DFT results

NbMoTe4 (space group C2/m) | r2SCAN+rVV10 | Bader volume averaged over Nb sites 15.3 Å3 | Bader volume averaged over Mo sites 16.4 Å3 | Bader volume averaged over Te sites 32.6 Å3
niobium nickel telluride (Nb2NiTe6) (space group C2/m) | r2SCAN+rVV10 | Bader volume averaged over Ni sites 15.3 Å3 | Bader volume averaged over Nb sites 15.1 Å3 | Bader volume averaged over Te sites 32.8 Å3